{"formula": "Mo₃NbTaW", "sg": "No. 11", "xc": "r2SCAN+SOC", "DOS within ~0.4 eV of E_F [states/eV per atom]": 0.497}
{"formula": "D022 Pd₃Ta", "case": "Re dopant on a Pd site (site 2 of 2), Re doping level: 16.7%", "xc": "r2SCAN+SOC", "DOS within ~0.4 eV of E_F [states/eV per atom]": 0.765}
{"formula": "Ni₆Si₄Zr", "sg": "No. 187", "case": "Ge dopant on a Si site (6-fold site), Ge doping level: 25%", "xc": "r²SCAN", "remark": "doubtful: the average over energy may be far from the value at the Fermi level itself, and can even change the other way", "DOS within ~0.4 eV of E_F [states/eV per atom]": 0.485}
{"formula": "CHf₂N₃Nb₂", "sg": "No. 123", "case": "neutral Nb-on-Hf antisite defect (next to 2 C and 4 N), simulation box of 32 atoms", "xc": "HSE06", "DOS within ~0.4 eV of E_F [states/eV per atom]": 0.325}